Calculated properties

At the DFT-r2SCAN level, Ta2NbRe [Fm-3m] shows a shear modulus of 74 GPa and a Young's modulus of 202 GPa.

According to DFT-r2SCAN, magnesium metastannate(011) [No. 63] has a surface energy of 1.1 J/m².

At the DFT-r2SCAN level, Te4TlY [No. 125] shows a volume of 34 Å³ per atom.

At the DFT-r2SCAN level, Cd4HgS5 [No. 160] shows a density of 5.28 g/cm³, an energy above competing phases of 10 meV/atom and a cohesive energy of 2.64 eV/atom. When Cd4HgS5 (phase not stated) is measured, the density is 5.492 g/cm³ (orthorhombic, calculated from X-ray cell).

According to DFT-r2SCAN, LaBiSe [P4/nmm] has a formation energy of -1.7 eV per atom.

According to DFT-r2SCAN, the (101) surface of LaPd2Cu [Pnma] has a surface energy of 1.2 J/m².

At the r2SCAN, harmonic level, Al3C4Hf2 [No. 194] shows a lowest optical phonon at Γ (negative if imaginary) by r2SCAN of 56 cm⁻¹, a highest phonon at Γ without the LO shift by r2SCAN of 815 cm⁻¹, a lowest phonon among the waves that double the cell (negative if imaginary) by r2SCAN of -44 cm⁻¹, a most imaginary phonon (negative, or 0 if there is none) by r2SCAN of -44 cm⁻¹ and a top of the phonon spectrum by r2SCAN of 843 cm⁻¹.

At the the study of a defect in HSE06 (with r2SCAN's lattice and size correction) level, interstitial H in Sr3(BO3)2 [R-3c] shows a defect's donor level by HSE06, below the conduction-band bottom of 2.63 eV, a defect's acceptor level by HSE06, above the valence-band top of 3.66 eV, a defect's deepest level by HSE06, from the nearer band edge of 2.63 eV and a formation energy of interstitial H⁺ at the valence-band top, from H2 gas, by HSE06 of -1.41 eV.